Computed values

Compound  Space group  Functional  Density [g/cc]  Decomposition energy ΔEd (compound minus competing phases) [meV atom⁻¹]  Cohesive energy (E_coh) [eV/atom]  Density of states at the Fermi level [per eV per atom]
zeta-Ta4C3  R-3m  r2SCAN+rVV10  14.77  -3  8.81  0.20